First-principles data

| Crystal | Symmetry | System | Functional | Remark | Mean electron mass [m_e] |
|---|---|---|---|---|---|
| half-Heusler TaFeSb | - | +3% [110] uniaxial strain, lateral dimensions fixed | GLLB-SC | - | 0.39 |
| CdSiCS | P3m1 | - | PW91 | - | 0.31 |
| TiSi₃O₈ | No. 42 | at the lattice parameters of GeSi₃O₈ | PBEsol | doubtful | 3.86 |
| Zn₂GaAl₃O₈ (zinc gallium aluminum oxide) | No. 8 | - | LDA | - | 0.32 |
| chalcopyrite silver aluminum diselenide | - | at the lattice parameters of AgGaSe₂ | LDA | - | 0.10 |
| Ba₂TiSnO₆ (barium titanium tin oxide) | No. 225 | - | PBEsol | - | 0.47 |
| CsKMgSe₂ (cesium potassium magnesium selenide) | No. 115 | - | PBEsol | - | 0.29 |
| Sn₂CO₆ | No. 5 | - | PBEsol | - | 0.32 |
| NaLiB₂Br₈ | No. 38 | - | PBEsol | doubtful | 0.46 |
| KLiTe (potassium lithium telluride) | No. 129 | biaxially strained by +1.5% in the (001) plane | rev-vdW-DF2 | - | 0.21 |
| barium disulfide | No. 139 | - | PBE | - | 0.52 |
| SiGeN₂O | No. 4 | - | rSCAN | - | 0.42 |
| Pb₃HfTi₂O₉ (lead hafnium titanium oxide) | No. 65 | pressurized to 2 GPa | BLYP | doubtful | 0.79 |
| ZnTiWO₆ (zinc titanium tungsten oxide) | No. 8 | uniaxial strain ∥ [100]: +2% | LDA | doubtful | 1.48 |
| GeSi₂O₆ | No. 5 | - | PBEsol | - | 0.54 |
| WMoSTe₃ | No. 26 | - | vdW-DF-cx | - | 0.57 |
| GeBi₂Te₄ | No. 166 | pressurized to 4.5 GPa | r²SCAN | - | 0.05 |
| ZrGeSi2O8 | P3m1 | - | PBEsol | - | 0.68 |
| SnZnSSe | No. 160 | - | PBEsol | - | 0.48 |
| Zn₃Pb₅O₈ (zinc lead oxide) | No. 99 | - | PBE+D3(BJ) | - | 0.39 |
| Sr₂ZrTiO₆ (strontium zirconium titanium oxide) | No. 38 | starting from the Amm2 structure | PBE | doubtful | 0.80 |
| ZnHfO₃ (zinc hafnium oxide) | No. 161 | biaxially strained by +1% in the (112̄0) plane | PBE | - | 0.38 |
| WMoO₆ (tungsten molybdenum oxide) | - | 2D sheet | PBEsol | - | 0.47 |
| TiSi₂O₆ | No. 5 | uniaxial strain ∥ [010]: -1% | LAK | doubtful | 8.41 |